Co2AlSi2 (space group P-3m1), Sb substituting for Si, 1 in 18; r2SCAN+SOC (remark: doubtful: it includes the strain energy of another functional's geometry); substitution energy 1.74 eV
La5AgZn4 (space group P4/mmm); HSE12s; theoretical band gap 0.00 eV
orthorhombic GaAl₇N₈ (space group Amm2), v_{Ga}×, 64-atom cell, chemical potentials of the pure elements; DFT-PBEsol; formation energy 6.04 eV
hexagonal MgYPd (space group P6̄2m); DFT-r2SCAN; formation energy -0.70 eV/atom
triclinic Ga₆Al₂P₇Sb (space group P1), In_{Al} (next to 2 P and 2 Sb), 1/4 substitution; DFT-r2SCAN; lattice constant a 3.933 Å; lattice constant b 8.785 Å; lattice constant c 10.44 Å; mean distance from the doped site to its 4 nearest neighbours 2.597 Å; change in volume per atom 1.281 %
double perovskite Cs₂NaFeCl₆ (space group Fm3̄m), v_{Cl}×, 30-atom cell, chemical potentials of the pure elements; DFT-HSE06 (remark: doubtful: it includes the strain energy of another functional's geometry); formation energy 1.63 eV
monoclinic Cu₄AuSn (space group C2); PET-OMAD-S (machine-learned potential); formation energy -0.01 eV/atom
monoclinic PtGeS₂Se (space group C2/m), P_{S} (2-fold site), 8.33% P doping; GW (G0W0 from r2SCAN); theoretical gap between filled and empty levels 0.782 eV